First-principles data

CCSD(T)//ωB97X-D3(BJ) gives the gas-phase insertion AlCl3 + SiCl2 → Al(SiCl3)Cl2 a reaction enthalpy at 298 K of -83.6 kJ/mol.
optB88-vdW//rev-vdW-DF2 gives the reaction MoF6(g) + 3 chd(g) → Mo(s) + 3 C6H6(g) + 6 HF(g) (chd: 1,3-cyclohexadiene) (remark: this method missed its lab check, putting depositions too far uphill) an electronic reaction energy of 1.20 eV, a reaction free energy with each gas at 1 bar (200 °C) of -2.21 eV, a reaction free energy with each gas at 1 bar (300 °C) of -2.87 eV and a reaction free energy with each gas at 1 bar (400 °C) of -3.54 eV.
PBEsol + non-self-consistent spin-orbit coupling on rescaled r2SCAN geometries predicts that an unsupported 1.16-nm-thick nanosheet with (100) faces, made of Ir (iridium) [#225] (thickness 6 ML, temperature 300 K, current direction [011]) (remark: not checked against measurements) has a ballistic conductance per width of 21.7 G₀/nm, a ballistic conductance per cross-sectional area of 1.46 ×10¹⁵ S/m², a ratio to the bulk's ballistic conductance per area of 0.752 and a ratio to the bulk's conductivity (at the same constant relaxation time) of 0.575.
harmonic transition-state theory on RPBE//rev-vdW-DF2 gives the step in which adsorbed HCOOH and adsorbed O react to give adsorbed HCOO and adsorbed OH on Ru(10$\bar{1}$5) (remark: the barrier may be too low, as DFT didn't follow the whole path) a log10 of the forward rate constant in s⁻¹ (200 °C, per site at unit coverages) of 9.6, a log10 of the forward rate constant in s⁻¹ (300 °C, per site at unit coverages) of 10.2, a log10 of the forward rate constant in s⁻¹ (400 °C, per site at unit coverages) of 10.7 and a log10 of the backward rate constant in s⁻¹ (300 °C, per site at unit coverages) of 1.0.
ωB97M-V without VV10//ωB97X-D3(BJ) gives gaseous Sr(O2CH)2 (name: bis(formato)strontium) (remark: not checked against measurements) a mean static electronic polarizability of 8.86 Å³.
r²SCAN gives an In atom (bonded to 6 O; 2.52 Å from the defect) at an O vacancy (charge +2; the missing O was bonded to 2 In, 1 Ga and 1 Zn; nearest metals Ga at 1.7 Å, Zn at 2.1 Å, In at 2.4 Å, In at 2.5 Å and In at 3.5 Å) in amorphous In-Ga-Zn oxide (In:Ga:Zn = 2:3:1) (remark: such values missed their lab check, which had only other elements; a learned potential made the glass; includes a lasting rearrangement of the glass) a quadrupole coupling C_Q of ¹¹⁵In of 116 MHz and a field-gradient asymmetry η of 0.68.
scalar-relativistic r2SCAN gives an isolated pair of neutral Na and Cs atoms (lowest electronic state found, spin-unrestricted) a net number of unpaired spins (0.2 Å apart) of 0.00, a net number of unpaired spins (0.25 Å apart) of 0.00, a net number of unpaired spins (0.3 Å apart) of 0.00, a net number of unpaired spins (0.4 Å apart) of 2, a net number of unpaired spins (0.45 Å apart) of 4 and a net number of unpaired spins (0.5 Å apart) of 4.
r2SCAN+rVV10 gives Ruddlesden-Popper Sr3Ti2O7 with 1 Ba for Sr in 2 formula units (stress-free, space group Cmmm) (remark: not checked against measurements) an effective coordination number of Ba of 12.0, a largest displacement of Ba from its ideal site of 0.00 Å, a mean bond length of Ti of 1.962 Å, a shortest bond of Ti of 1.939 Å, an effective coordination number of Ti of 6 and a largest displacement of Ti from its ideal site of 0.07 Å.
RPBE gives Pt diffusion along the Σ5 (210)[001] symmetric tilt grain boundary in fcc Cu (remark: the same calculation in r2SCAN missed its lab check) a migration barrier of the pair of substitutional Pt and a vacancy on Cu sites (along [001]) of 0.60 eV, a migration barrier of the pair of substitutional Pt and a vacancy on Cu sites (along [1-20]) of 0.66 eV, a migration barrier of the Pt interstitial or interstitialcy (along [001]) of 0.94 eV and a migration barrier of the Pt interstitial or interstitialcy (along [1-20]) of 1.26 eV.
HSE06 (partly with r2SCAN force constants) + T-matrix and Boltzmann transport predicts that a phosphorus-for-boron substitution in c-boron nitride (zero net charge) (remark: the same calculation in r2SCAN missed its lab check; from a small supercell, whose images affect the defect strongly) has a lattice thermal conductivity at 300 K (1e17 defects/cm³) of 903 W/(m K), a lattice thermal conductivity at 300 K (1e18 defects/cm³) of 884 W/(m K), a lattice thermal conductivity at 300 K (1e19 defects/cm³) of 747 W/(m K), a lattice thermal conductivity at 300 K (1e20 defects/cm³) of 406 W/(m K) and a lattice thermal conductivity at 300 K (1e21 defects/cm³) of 164 W/(m K).
r2SCAN+rVV10 predicts that one N2 molecule in amorphous ZrO2 (at one cell's bottleneck, in a ring of 4 Zr and 4 O atoms, centred 1.52 Å from the nearest atom of the undisturbed glass, closest contact N to O 2.05 Å) (remark: a learned potential made the glass; for the intact gas, which may also react with the glass; a lower path may be missing) has a length of the hop over the barrier of 5.2 Å, a largest net move of an atom of the glass in the hop over the barrier of 0.9 Å, a barrier of that single hop from its shallower side (at coarser settings) of 1.80 eV and a barrier of that single hop from its deeper side (at coarser settings) of 3.30 eV.
ωB97X-D3(BJ) predicts that the transition state of the gas-phase ligand exchange Cu(dmap)2 + BH3 → CuH(dmap) + BH2OCH(CH2N(CH3)2)(CH3) (doublet path, step 2 of 2; dmap: 1-dimethylamino-2-propoxide) has a Cu-O distance (bond that the reaction breaks) of 2.07 Å, a Cu-O Mayer bond order (bond that the reaction breaks) of 0.31, a B-H distance (bond that the reaction breaks) of 1.85 Å, a B-H Mayer bond order (bond that the reaction breaks) of 0.26, a Cu-H distance (bond that the reaction forms) of 1.57 Å and a Cu-H Mayer bond order (bond that the reaction forms) of 0.71.